With r2SCAN with spin–orbit coupling, we obtain for NpCaLiO5 in No. 15 a r2SCAN band gap with spin-orbit coupling of 0.93 eV.
With r2SCAN with spin–orbit coupling, we obtain for Ba4KAs3O in No. 140 a r2SCAN band gap with spin-orbit coupling of 1.48 eV.
Calculations on URb4S5 in No. 87 with r2SCAN with spin–orbit coupling yield a r2SCAN band gap with spin-orbit coupling of 0.86 eV.
Calculations on K2Co2PdO6 in C2/m with r2SCAN with spin–orbit coupling yield a r2SCAN band gap with spin-orbit coupling of 1.53 eV.
Calculations on BiAg2F5 in No. 62 with r2SCAN with spin–orbit coupling yield a r2SCAN band gap with spin-orbit coupling of 2.78 eV.
With r2SCAN with spin–orbit coupling, we obtain for C26H8F2N4S4 in P-1 a r2SCAN band gap with spin-orbit coupling of 0.45 eV.
With r2SCAN with spin–orbit coupling, we obtain for half-Heusler RhHfAs in No. 216 a r2SCAN band gap with spin-orbit coupling of 0.69 eV.
With r2SCAN with spin–orbit coupling, we obtain for Rb2AgBr3 in Pnma a r2SCAN band gap with spin-orbit coupling of 3.19 eV.